Simulation summary

Calculations on the reaction Ir(EtCp)(cod)* → Ir(cyclo[C(CHCH3)CHCHCHCH])(cod)* + H* on Ir(211) precovered with 7.7 NH per nm² (1.82 nm² cell, cod: 1,5-cyclooctadiene) with harmonic transition-state theory on rev-vdW-DF2 (remark: this method missed its lab check on clean surfaces' barriers; may be too fast, as any rise to the separated fragments isn't counted) yield a base-10 logarithm of the reaction probability per incident gas molecule at 300 °C, if not blocked by the layer of -7.7.
With harmonic transition-state theory on RPBE//rev-vdW-DF2, we obtain for the reaction Ru(cymene)(chd)* → Ru(cymene)* + chd* on Ru(10-15) precovered with 5.9 NH per nm² (1.69 nm² cell, chd: 1,3-cyclohexadiene, cymene: p-cymene) (remark: the layer rearranges into a higher form than its reference, and a lower one may exist; the search may have missed a lower arrangement of the layer; may be too fast, as any rise to the separated fragments isn't counted) a base-10 logarithm of the reaction probability per incident gas molecule at 300 °C, if not blocked by the layer of -22.4.